First-principles data

[r²SCAN] BaTe₆Zr (No. 38), -1.5% (001) biaxial strain: DOS within ~0.2 eV of EF = 0.315 states/eV per atom
[PBE+D3(BJ)] iron(II) sulfide (FeS) (No. 129): DOS within ~0.2 eV of EF = 0.538 states/eV per atom, avg. Fermi velocity vF = 3.061 10⁵ m/s
[GGA-PBEsol] MoNbSe₄ (No. 187), -0.75% (0001) biaxial strain: DOS within ~0.2 eV of EF = 0.464 states/eV per atom
[r²SCAN] YMoSi (P4/nmm): DOS within ~0.2 eV of EF = 0.756 states/eV per atom
[GGA-PBE] HfTi3CN (Amm2), -3% uniaxial strain along [100], other dimensions held: DOS within ~0.2 eV of EF = 0.564 states/eV per atom
[GGA-PBE] CrMo₂N₄W (No. 156), -4.5% strain applied along the [0001] axis: DOS within ~0.2 eV of EF = 0.508 states/eV per atom
[GGA-PBE] GeSn (No. 44), +0.5% (001) biaxial strain: DOS within ~0.2 eV of EF = 0.058 states/eV per atom, energy relative to the unstrained structure = 0.292 meV per atom, average in-plane normal stress (+ tensile, − compressive) = 0.387 GPa
[GGA-PBE] Co2NiSi6 (I4/mmm), +2% uniaxial strain along [100], other dimensions held: DOS within ~0.2 eV of EF = 0.262 states/eV per atom, energy relative to the unstrained structure = 4.681 meV per atom, uniaxial stress σ (positive in tension) = 5.439 GPa
[GGA-PBEsol] delta1-molybdenum mononitride, -2% strain applied along the [11̄00] axis: DOS within ~0.2 eV of EF = 0.528 states/eV per atom, avg. Fermi velocity vF = 6.491 10⁵ m/s, energy relative to the unstrained structure = 7.217 meV per atom, uniaxial stress σ (positive in tension) = -11.66 GPa
[RPBE] SnSSe (R3m), on the lattice of MoSSe: DOS within ~0.2 eV of EF = 0.557 states/eV per atom, avg. Fermi velocity vF = 7.554 10⁵ m/s
[GGA-PBEsol] CuSi₂ (No. 140): DOS within ~0.2 eV of EF = 0.413 states/eV per atom
[r2SCAN+D3(BJ)] Ag₂AuSn (No. 156): DOS within ~0.2 eV of EF = 0.290 states/eV per atom, avg. Fermi velocity vF = 11.44 10⁵ m/s
[optB88-vdW] As₂Cl₂NbY (No. 187): DOS within ~0.2 eV of EF = 0.752 states/eV per atom
[DFT-LDA] CdSm₂YZn₄ (No. 166): DOS within ~0.2 eV of EF = 2.448 states/eV per atom, DOS spin polarization near EF = 76.41 %, maximum site-projected spin moment = 5.448 μ_B
[PBE+D3(BJ)] PdRu₃ (No. 221): DOS within ~0.2 eV of EF = 1.187 states/eV per atom, avg. Fermi velocity vF = 5.106 10⁵ m/s, modulus of rigidity (Hill average) = 173.8 GPa, VRH Young's modulus = 436.1 GPa, c11 = 471.6 GPa, c12 = 208.1 GPa
[GGA-PBEsol] Al₂Ni₃Ti₃ (No. 6), -1% (001) biaxial strain: DOS within ~0.2 eV of EF = 0.863 states/eV per atom, energy relative to the unstrained structure = 1.432 meV per atom, average in-plane normal stress (+ tensile, − compressive) = -1.696 GPa
[GGA-PBEsol] HfSi₂Ta (No. 47): DOS within ~0.2 eV of EF = 0.501 states/eV per atom, avg. Fermi velocity vF = 5.954 10⁵ m/s
[WC] Bi₂GaTl (No. 123), lattice parameters set to TlInBi₂ values (remark: doubtful: the k-mesh, or the interpolation on it, may be too coarse): DOS within ~0.2 eV of EF = 0.510 states/eV per atom, avg. Fermi velocity vF = 6.719 10⁵ m/s
[GGA-PBEsol] AuCu3-type In₃Sc (No. 221), ε_biax = +2% in the (001) plane, all other strains zero: DOS within ~0.2 eV of EF = 0.496 states/eV per atom, avg. Fermi velocity vF = 6.089 10⁵ m/s, energy relative to the unstrained structure = 7.297 meV per atom, average in-plane normal stress (+ tensile, − compressive) = 2.850 GPa
[r²SCAN] CHfN₂W₂ (No. 156), at 9 GPa: DOS within ~0.2 eV of EF = 0.397 states/eV per atom
[LAK] CuLaO₃Rb (No. 44), at 2 GPa: DOS within ~0.2 eV of EF = 0.144 states/eV per atom
[GGA-PBEsol] Hf₂PbZr₃ (No. 187), lattice parameters set to Hf₂Zr₃Ga values: DOS within ~0.2 eV of EF = 0.719 states/eV per atom
[revPBE] Co₃Ge₂SiTi₃ (No. 174), +2% (0001) biaxial strain: DOS within ~0.2 eV of EF = 0.917 states/eV per atom
[rev-vdW-DF2] GeMoSiZr (No. 47), at 3 GPa: DOS within ~0.2 eV of EF = 0.564 states/eV per atom, avg. Fermi velocity vF = 5.383 10⁵ m/s
[GGA-PBEsol] La2CNIBr, sheet: DOS within ~0.2 eV of EF = 0.241 states/eV per atom
[r²SCAN] Bi₂Ni₃Sn₂ (No. 8), at 9 GPa: DOS within ~0.2 eV of EF = 0.378 states/eV per atom
[GGA-PBE] Ni4GeSi3 (Pm), +3% biaxial strain in the (001) plane, other dimensions held: DOS within ~0.2 eV of EF = 0.287 states/eV per atom, energy relative to the unstrained structure = 24.61 meV per atom, average in-plane normal stress (+ tensile, − compressive) = 9.661 GPa
[revTPSS] C₄NbZr₃ (No. 166), +1% (0001) biaxial strain: DOS within ~0.2 eV of EF = 0.271 states/eV per atom
[DFT-LDA] Ga₂Pb (No. 227): DOS within ~0.2 eV of EF = 0.424 states/eV per atom
[PW91] NaTiO3 (P4mm): DOS within ~0.2 eV of EF = 0.616 states/eV per atom, c11 = 141.5 GPa, c12 = 47.60 GPa, c13 = 38.84 GPa, c33 = 59.26 GPa, c44 = 3.78 GPa
[PW91] InSe₂Ta (No. 187), lattice parameters set to TaInS₂ values: DOS within ~0.2 eV of EF = 0.310 states/eV per atom, avg. Fermi velocity vF = 4.601 10⁵ m/s
[r2SCAN+rVV10] AlLi₂Tl (No. 225): DOS within ~0.2 eV of EF = 0.285 states/eV per atom